{"compound": "Sc2Ti2Ni8Al3Ga", "space_group": "Cm", "method": "HSE06", "DOS within ~0.4 eV of E_F [states/eV per atom]": 0.538}
{"compound": "intermetallic Y2ScHf3Ir6", "space_group": "Immm", "method": "PBEsol", "DOS within ~0.4 eV of E_F [states/eV per atom]": 0.631, "frequency of the highest optical mode at Γ in the computed cell [cm^-1]": 262.9, "ScHfIr2–YHfIr2 mixing energy (I4/mmm endmembers as reference) [meV atom⁻¹]": 3.863}
{"compound": "intermetallic Mg2YPd4Sn", "space_group": "R-3m", "system": "neutral v(Y), 32-atom supercell", "method": "r2SCAN", "DOS within ~0.4 eV of E_F [states/eV per atom]": 0.358}
{"compound": "La2Ta2O5Se2", "space_group": "I4/mmm", "system": "neutral La interstitial, 33-atom cell", "method": "r2SCAN+SOC", "remark": "doubtful: the average over energy may be far from the value at the Fermi level itself, and can even change the other way", "DOS within ~0.4 eV of E_F [states/eV per atom]": 0.358}
{"compound": "intermetallic WNiIrCo", "space_group": "Ama2", "method": "v2-sregTM", "DOS within ~0.4 eV of E_F [states/eV per atom]": 0.783, "spin polarisation near the Fermi level [%]": -13.28, "highest spin magnetic moment among all atomic sites [Bohr magnetons]": 0.973}
{"compound": "Ti2Nb4Ni9", "space_group": "Cm", "method": "r2SCAN", "DOS within ~0.4 eV of E_F [states/eV per atom]": 0.902, "Ti2Ni3–Nb2Ni3 mixing energy (C2/m endmembers as reference) [meV atom⁻¹]": 1.525}
{"compound": "BaPd6Ge4 (barium palladium germanide)", "space_group": "P-6m2", "method": "OFR2", "DOS within ~0.4 eV of E_F [states/eV per atom]": 0.435}
{"compound": "CuO (copper oxide)", "space_group": "I4/m", "system": "neutral H(i), 32-atom supercell", "method": "HSE06", "DOS within ~0.4 eV of E_F [states/eV per atom]": 0.364}